At the r²SCAN on r²SCAN+rVV10 geometries level, a surface Zr atom (bonded to 6 O, and to Se of the adsorbate; 1.7 Å below the adsorbate-free surface's top heavy atom) beside reacted H2Se (split into HSe (on Zr) and H (on O)) on monoclinic ZrO2(-111) hydroxylated to 4.5 bridged OH groups/nm² (coverage 0.75 per nm²) (remark: other products may be lower) shows a Bader atomic charge q(Zr) in the electronic ground state of 2.58 e and a Zr Bader charge (core-hole state, incl. hole charge) of 2.56 e.